Computed values

strontium phosphide (SrP2) [P2_1/c], (001) slab, d_slab = 8.9 Å by r²SCAN (remark: doubtful: the cells may differ in a second way, such as a distortion that only some of them made, so their differences needn't come from the stated change) -> surface formation energy 0.70 J/m²